{"formula": "HfZrO4", "sg": "Pc", "case": "Sc on Hf's site next to interstitial H, net spin 1 μB at charge +1 and 0 μB at charge 0, in a metastable form at charge +1", "xc": "HSE06 hybrid DFT", "remark": "the host also self-traps holes; such energies were too low in their lab check", "E_abs for hole photoemission to the valence band from q = +1 (vertical) [eV]": 1.79}
{"formula": "monoclinic HfO2", "sg": "P21/c", "case": "Ta on Hf's site next to interstitial H, net spin 1 μB at charge -1 and 2 μB at charge -2, in a metastable form at charge -1", "xc": "HISS", "remark": "the pair isn't bound at some charges; such values missed their lab check", "vertical photoionisation energy for electron release from charge state -2 [eV]": 1.58}